Formula & System & Theory & Remark & Result \\
\hline
clean Ru(0001) & reaction [C4H7O]* + Ru(tmm)(CO)3 → [C4H7O]Ru(tmm)(CO)2* + CO (Ru(tmm)(CO)3 = tricarbonyl(trimethylenemethane)ruthenium) at a full inhibitor layer of butanal (bound by butanal → C4H7O* + ½ H2; 3.8 per nm²), less one molecule per cell,, A = 1.57 nm² per cell & optB88-vdW//r2SCAN+rVV10 & not checked against measurements & reaction energy (from the separated reactants to the adsorbed products) -1.11 eV \\
the reaction cyclo[CH(O)CH2CH2CHCHCH]* → cyclo[CH(O)CH2CHCHCHCH]* + H* on Mo(110) & - & optB88-vdW//rev-vdW-DF2 & not checked against measurements & reaction energy (each species adsorbed separately) -0.55 eV \\